First-principles data

Calculations on AlB2P2Sb(11-20) (P3m1) (thickness t = 7.2 Å) with HSE06@PBE yield a computed direct gap E_g,dir of 1.324 eV. Calculations on a V_{Cl}^{×} center in B1 rubidium chloride (32-site supercell) with HSE06 hybrid DFT (remark: doubtful) yield a net μ_spin per cell of 1 Bohr magnetons. With DFT (PBE), we obtain for HfZrZn2(110) (P4mm) (thickness t = 4.3 Å) an average DOS within approximately ±0.2 eV of the Fermi level of 1.241 states/eV per atom. Calculations on a neutral In-on-Sc antisite in ScInN2 (R-3m) (under +1.6% of biaxial strain in the (0001) plane ({111} on the underlying cubic axes), 28-atom cell) with DFT (PBEsol) yield a computed widest gap in the density of states around E_F of 1.773 eV and a computed HOMO-LUMO gap of 1.773 eV.